Simulation summary

gaseous Mo(PF3)3⁺, doublet, cation of: tris(trifluorophosphine)molybdenum / PBE0-D3(BJ)//ωB97X-D3(BJ) / change in electronic energy from doublet to quartet 0.22 eV
otherwise Cl-covered Ge(001)-2×1, reaction BH3(g) → BH2* + H* (dissociative adsorption) at the two atoms of one dimer (bare Ge and bare Ge), 2.56 nm² cell / HSE06-D3(BJ)//r2SCAN+rVV10 (remark: not checked against measurements; other bonds change too) / energy of the product relative to the separated reactants -1.70 eV
vacancy-compensated Mg-doped Pca2₁ ZrO₂, Mg on 3.12% of cation sites and vacancies on 1.56% of O sites, zero pressure, one Zr₃₁MgO₆₃ SQS / DFT (PBEsol) (remark: not checked against measurements) / a 5.248 angstrom / unit-cell dimension along the b axis 5.049 angstrom / unit-cell parameter c 5.082 angstrom
wurtzite AlN (P63mc), interstitial N, charge +1, spin 1, about Cs symmetry, nucleus: Al with 4 N at 1.86 to 1.90 Å, 4.43 Å from the atom with the most spin, mean of 2 alike / r2SCAN on HSE06 geometries (remark: the isotropic part lacks core polarization) / isotropic ²⁷Al HFCC 3.28 MHz / axial part b of the aluminum-27 hyperfine interaction (A∥ = A_iso + 2b) 0.54 MHz
t-Hf₀.₅Zr₀.₅O₂ (101) slab in vacuum (P42/nmc, 6 cation layers), indexed on a 3.6 × 3.6 × 5.2 Å cell, Hf and Zr in alternate planes, bare, doped with 2 Gd for Hf and 1 O vacancy per 45 Å² cell, dopants in the second cation layer / r2SCAN+rVV10 (remark: not checked against measurements; the k-mesh can miss a band edge; 4f levels left out) / ionisation energy I for the face near the dopant sites 5.96 eV / ionization energy at the surface far from the dopants 7.14 eV / EEA at the dopant-side face 2.01 eV / electron affinity Eea of the film face away from the dopants 3.19 eV / calculated band gap (counting any surface states) 3.96 eV
rutile TiO₂ supercell (16 formula units) with 1 N and 1 F substituting for O atoms, lowest arrangement found, stress-free, space group Fmm2, the ideal rutile cell's axes a ≤ b / DFT-LDA (remark: not checked against measurements; functionals disagree on how polar it is; undoped rutile TiO2 comes out much too soft; includes local shifts around the defects) / average polar shift of Ti in the a direction 0.012 angstrom / average Ti polar off-centering along b 0.012 angstrom / site-averaged Ti polar displacement δc 0.000 angstrom
bare NiAl(110), F atom (bonded to Al of the surface) of reacted hexafluorobutadiene (split into 2 × F (on Al) and C4F4 (on Al and Ni)), coverage 1.08 per nm² / r2SCAN ΔSCF on r2SCAN+rVV10 geometries (remark: its lab check passed, but had no case like this; other products may be lower) / F 1s XPS peak position on a Fermi-referenced binding-energy scale calibrated with one measured line 683.28 eV
atomic Cl adsorbed on amorphous SiO2 with 4.1 F per nm², coverage 0.69 per nm² / HSE06-D3//r2SCAN+rVV10 (remark: not checked against measurements; one small patch, and a learned potential made the glass; the surface is metastable, as it has a lower form) / electronic adsorption energy ΔE_ads, exothermic negative -0.32 eV / adsorption energy E_ads, with ½ E(Cl₂) as the adsorbate reference 0.99 eV
amorphous In-Ga oxide (In:Ga = 1:1), O atom (bonded to 2 In and 2 Ga; to 1 In and 2 Ga without the defect; 3.56 Å from the defect) at an O vacancy (charge +2; the missing O was bonded to 3 In and 1 Ga; nearest metals In at 2.2 Å, Ga at 2.3 Å, In at 2.5 Å, In at 2.6 Å and Ga at 3.8 Å) / HSE06 on r2SCAN geometries (remark: such values missed their lab check; a learned potential made the glass) / electric quadrupole coupling constant C_Q of the O-17 nucleus 2.48 MHz
non-crystalline In-Ga oxide of metal composition In:Ga = 3:1, Ga atom (bonded to 5 O; 3.88 Å from the defect) at an O vacancy holding one H (charge +1; as H on metal; the missing O was bonded to 1 In and 2 Ga; nearest metals Ga at 1.8 Å, Ga at 2.2 Å, In at 2.3 Å, In at 3.2 Å and Ga at 3.2 Å) / r2SCAN meta-GGA (remark: such values missed their lab check; a learned potential made the glass) / ⁷¹Ga quadrupole coupling constant (C_Q) 5.7 MHz / EFG asymmetry parameter η 0.11
substitutional N at the O site in a-InGaZnO with In:Ga:Zn = 3:1:2, on a fourfold-coordinated O site with In neighbors at 2.10, 2.18, 2.21 and 2.27 Å in the defect-free host / HISS (remark: a learned potential made the glass; not checked against measurements, and a related check on crystals missed; a single hole may be bound too weakly; one site in one model; includes a lasting rearrangement of the glass) / (+/0) defect level below the bottom of the conduction band 1.11 eV / (+/0) defect level above the top of the valence band 2.07 eV
HfSiO4 (I41/amd), P on Si's site, charge -2, spin 1/2, about C1 symmetry, nucleus: Si with 4 O at 1.66 to 1.75 Å and 1 P at 2.44 Å, 2.44 Å from the atom with the most spin / r2SCAN on HSE06 geometries (remark: this charge is never the stable one; the isotropic part lacks core polarization) / A_iso(²⁹Si) -48.5 MHz / anisotropic ²⁹Si hyperfine constant b (A∥ = a + 2b) -4.90 MHz
Ti-doped polar orthorhombic HfO₂ (Pca2₁) with Ti on 12.5% of cation sites, (001) epitaxial film, -2% biaxial strain, alloy modeled by one Hf₂₈Ti₄O₆₄ SQS / DFT-LDA (remark: not checked against measurements) / ⟨ε^S⟩, static relative permittivity 22.4 / clamped out-of-plane dielectric constant of the film (static) 22.4 / direction-averaged optical permittivity 5.50 / ε11^S (static, a = long axis) 20.3 / strain-clamped static dielectric constant εbb 24.4 / clamped static relative permittivity along the polar axis c 22.4
bare Al(111) surface, adsorbed product of the step Ru(dmbd)(CO)3 → Ru(dmbd)(CO)2* + CO* (dmbd = 2,3-dimethylbutadiene), areal coverage of 0.91 per square nanometer / r2SCAN on r2SCAN+rVV10 geometries (remark: the product may have lower forms) / adsorbate-modified work function 3.51 eV
gaseous CoI(CO), name: carbonyliodocobalt / binary-encounter-Bethe (BEB) theory on Hartree-Fock orbitals with an ωB97M-V threshold (remark: not checked against measurements; its ionization threshold is unsure; Hartree-Fock's electronic state may differ from DFT's) / ionization rate constant Kiz for Maxwellian electrons at Te = 2 eV 4.7e-16 m³/s / ionization rate constant Kiz for Maxwellian electrons at Te = 3 eV 3.3e-15 m³/s / ionization rate constant Kiz for Maxwellian electrons at Te = 5 eV 1.8e-14 m³/s / ionization rate constant Kiz for Maxwellian electrons at Te = 10 eV 8.3e-14 m³/s
the gas-phase reaction Zr(MeCp)(NEt2)3 → Zr(MeCp)(NEt2)2 + NEt2 / a collision-limit estimate on PBE0-D3(BJ) (remark: not checked against measurements) / log10 of the upper limit to the high-pressure-limit rate constant (s⁻¹) at 200 °C -14.6 / log10 of the upper limit to the high-pressure-limit rate constant (s⁻¹) at 300 °C -8.4 / log10 of the upper limit to the high-pressure-limit rate constant (s⁻¹) at 400 °C -4.1
4H-SiC (P6₃mc), V_C-V_Si complex, 4H polytype, charge 0, spin 1, on the hexagonal site of Si and the quasi-cubic site of C, about Cs symmetry, nucleus: Si with 4 C at 1.83 to 1.90 Å, 1.83 Å from the atom with the most spin / r2SCAN on HSE06 geometries (remark: the ground state is unsure) / integrated spin magnetization in the atom's Voronoi volume 0.012 electrons
In–Xe pair (neutral atoms, isolated), lowest electronic state obtained, classical binary collision, repulsive part of the potential only, energy in the centre-of-mass frame / scalar-relativistic ωB97M-V (remark: not checked against measurements) / momentum transfer cross-section σmt at a collision energy of 100 eV 5.89 Å² / momentum transfer cross-section σmt at a collision energy of 300 eV 3.72 Å² / momentum transfer cross-section σmt at a collision energy of 1000 eV 2.11 Å² / momentum transfer cross-section σmt at a collision energy of 3000 eV 1.13 Å²
Ca–Se pair (neutral atoms, isolated), head-on impact, CM-frame energies, lowest electronic state obtained / scalar-relativistic PBE0 (remark: not checked against measurements) / minimum internuclear distance at a collision energy of 1000 eV 0.535 angstrom / minimum internuclear distance at a collision energy of 3000 eV 0.3665 angstrom
single Cu adatom at an A step (with a square microfacet) of Ir(111) / DFT (PBEsol) (remark: the same calculation in r2SCAN+rVV10 missed its lab check on metal adatoms) / E_ads at the step foot (vs. free atom, negative = bound) -4.574 eV
InGaZnO₄ (amorphous, low density, 4.75 g/cm³), Zn atom (bonded to 4 O; 3.66 Å from the defect) at interstitial H (charge -1; as a hydroxyl; nearest metals Ga at 2.5 Å, Zn at 2.7 Å, In at 2.8 Å, In at 3.1 Å and In at 3.1 Å) / r2SCAN meta-GGA (remark: such values missed their lab check; a learned potential made the glass; metals trap two of the electrons, and in HSE06 such forms are almost never as stable as charge +1; includes a lasting rearrangement of the glass; the sign means little, as η is near 1) / C_Q(⁶⁷Zn) 25.3 MHz / EFG asymmetry parameter η 0.98
OH-covered m-HfO₂(001) with 7.6 nm⁻² bridge-bonded OH, after one-for-one F-for-OH exchange of 0.9 OH nm⁻², reaction OH(surface) + HF(g) → F(surface) + H2O(g), simulation cell with a 1.05 nm² cross-section parallel to the surface / RPBE//r2SCAN+rVV10 (remark: not checked against measurements) / mean differential reaction energy over the range from zero to this coverage -0.57 eV
initially bare Si(100), with buckled dimers (p(2×2)), after adsorbing 13.5 H per nm², removal of one surface atom as SiH2(g), 1.18 nm² cell / r2SCAN+rVV10 (remark: not checked against measurements; a rebuilt layer, which a real surface needn't reach; an upper bound) / ΔE_removal at the most favorable site found, with any ligands drawn from the surface 2.87 eV
BuOH adsorbed on TiN(111), with a full layer of O in the places of the next N, coverage 1.08 per nm², intact / r2SCAN+rVV10 (remark: an idealized termination; a bond of the surface opens) / net QTAIM charge of the adsorbate 0.12 e / adsorbate-induced work-function shift, Δφ -2.23 eV